Simulation summary

1. monoclinic Ca7Ag16PtTe16 [C2/m, monoclinic]: HSEsol atomic volume 26.2 Å³ per atom
2. Sc6Al4N3 [Cmcm]: r²SCAN atomic volume 15.5 Å³ per atom
3. Cu21W11Se4S40 [P1]: r²SCAN atomic volume 22.7 Å³ per atom
4. orthorhombic Tl2Ir2O7 [Imma, orthorhombic]: r²SCAN atomic volume 12.3 Å³ per atom